Computed values

When orthorhombic Cs2SnBrCl3I2 in Fmm2 (+1% biaxial strain in the (100) plane) is calculated with DFT (r2SCAN), the longest distance from Cs to its first shell of neighbours is 4.067 Å and the strain normal to the (100) plane is -1.315 %.
We ran DFT-PBEsol on triclinic Cs2Ga2BrCl5 in P1 (-1% biaxial strain in the (001) plane) and found that its longest distance from Cs to its first shell of neighbours is 3.826 Å and its strain normal to the (001) plane is 0.095 %.
We ran DFT (r2SCAN) on monoclinic CsBeBrCl2 in Cc (-1.2% uniaxial strain along [100]) and found that its longest distance from Cs to its first shell of neighbours is 3.664 Å and its mean transverse strain is 0.156 %.
When monoclinic CsBiN in C2/m (+1% biaxial strain in the (010) plane) is calculated with DFT (r2SCAN), the longest distance from Cs to its first shell of neighbours is 3.334 Å and the strain normal to the (010) plane is -0.715 %.
When Cs2PtCl2Br2 in Pmm2 (-2% biaxial strain in the (001) plane) is calculated with DFT (r2SCAN), the longest distance from Cs to its first shell of neighbours is 3.691 Å and the strain normal to the (001) plane is 1.481 %.
When orthorhombic CsInBr3 in Imm2 (-3% biaxial strain in the (001) plane) is calculated with DFT (r2SCAN), the longest distance from Cs to its first shell of neighbours is 3.860 Å and the strain normal to the (001) plane is 1.598 %.
We ran hybrid DFT (HSE06) on orthorhombic Cs2TlCl3 in Immm (-0.75% biaxial strain in the (001) plane) and found that its longest distance from Cs to its first shell of neighbours is 3.550 Å and its strain normal to the (001) plane is 0.679 %.
When orthorhombic CsRb2MgBr5 in Immm (+0.75% biaxial strain in the (100) plane) is calculated with DFT (r2SCAN), the longest distance from Cs to its first shell of neighbours is 4.000 Å and the strain normal to the (100) plane is -0.405 %.
We ran hybrid DFT (HSE06) on monoclinic Cs2Al2P2S in C2/m (-1% biaxial strain in the (001) plane) and found that its longest distance from Cs to its first shell of neighbours is 3.375 Å and its strain normal to the (001) plane is 0.652 %.
We ran hybrid DFT (HSE06) on monoclinic CsKAgSb in P2_1/m (-3.6% biaxial strain in the (001) plane) and found that its longest distance from Cs to its first shell of neighbours is 4.175 Å and its strain normal to the (001) plane is 4.999 %.
We ran DFT (r2SCAN) on monoclinic CsC2O2 in C2/m (+1.2% uniaxial strain along [010]) and found that its longest distance from Cs to its first shell of neighbours is 3.172 Å and its mean transverse strain is -0.543 %.